crystal	symmetry	system	measured	method	remark	K0 [GPa]
PbTe	Fm-3m	on the lattice of InTe	unstrained PbTe (Fm-3m): bulk modulus 41.1 GPa (303 K)	GGA-PBEsol	-	79
CoNi6W	P4/mmm	-	-	EAM (force field)	-	197
Pt2TeSe6	P-31m	-	-	optB88-vdW	doubtful: it relaxed to a cell whose proportions differ from the given one's by over 8%	33
CuNa5O2Te	P4/mmm	-	-	MACE-MPA-0 (machine-learned potential)	-	32
Al6CoNi	R3m	-	-	EAM (force field)	-	70
O3Se5W4	Cm	-	-	PET-MAD-S 1.6+D3(BJ) (machine-learned potential)	-	51
Al2Ga3Zr3	Pmmm	-	-	PET-OMAD-S (machine-learned potential)	-	97
Y4LaIn3O12	P-1	-	-	MACE-MPA-0 (machine-learned potential)	-	132